First-principles data

At the HSE06 (partly with r2SCAN force constants) + T-matrix and Boltzmann transport level, Gd<sub>In</sub> in ZnInGaO<sub>4</sub> (indium gallium zinc oxide) [R3m, No. 160] (ordered model, neutral, 1e20 defects/cm³, averaged over directions) (remark: the same calculation in r2SCAN missed its lab check; the real, disordered material conducts heat much less well; probably a little high, from the phonon mesh) shows a lattice thermal conductivity reduction at 300 K of 9.5 % and a 1/κ<sub>defective</sub> − 1/κ<sub>pristine</sub> at 300 K of 4.3 m K/kW.

According to r2SCAN + T-matrix and Boltzmann transport, Al<sub>Zn</sub> in ZnSe (zinc selenide) (charge +1, no free-carrier scattering, 1e20 defects/cm³) (remark: this method missed its lab check on dopants that give free carriers; the defect's scattering is probably a little low) has a lattice thermal conductivity reduction at 300 K of 12 % and a 1/κ<sub>defective</sub> − 1/κ<sub>pristine</sub> at 300 K of 7.9 m K/kW.